Simulation summary

Pd2CuAg (space group R-3m), (10-14) face
functional: learned potential, on a structure that it relaxed and DFT didn't
adsorption energy of O by a learned potential, on a structure that it relaxed and DFT didn't: 1.52 eV
adsorption energy of OH by a learned potential, on a structure that it relaxed and DFT didn't: 0.44 eV
adsorption energy of O less that of OH by a learned potential, on a structure that it relaxed and DFT didn't: 1.08 eV

CsSc2S3 (space group P-3m1)
functional: r2SCAN+rVV10
volume: 22.6 Å³/atom